{"compound": "diamond cubic Si", "system": "Y_i, charge +1, spin 1, about C3v symmetry, nucleus: Si with 4 Si at 2.35 to 2.36 Å, 5.99 Å from the atom with the most spin, mean of 3 alike", "method": "r2SCAN on HSE06 geometries", "remark": "the ground state is unsure", "atomic spin population (Voronoi partitioning) [electrons]": 0.008}